Within WC, Ca2Mg2AsSe2Cl (space group Imm2, #44) (remark: doubtful: it includes the strain energy of another functional's geometry) is found to have a formation energy of -1.49 eV per atom. NbCuNi6 (space group Cmmm, #65) (-3% biaxial strain in the (001) plane) was studied in vdW-DF2, where its density of states within about 0.2 eV of the Fermi level equals 0.895 states/eV per atom. OsPd5 (space group Cmmm) was studied in MACE-MPA-0 (machine-learned potential) (remark: without LO-TO splitting), where its highest zone-center phonon frequency equals 189 cm⁻¹. Ba2NbO4 (space group I4/mmm, #139) was studied in DFT-r2SCAN (remark: without LO-TO splitting), where its highest zone-center phonon frequency equals 519 cm⁻¹.